Computed values

otherwise H-covered Si(110), band of the Si-H stretch of SiH bonded to three Si (2 modes per cell) at the reacting site before the step SiH3* → SiH* + H2(g) (at two bonded surface atoms (Si-SiH3 and Si-H)), 1.3 nm² cell | rev-vdW-DF2 | harmonic vibrational frequency (intensity-weighted average): 2077 1/cm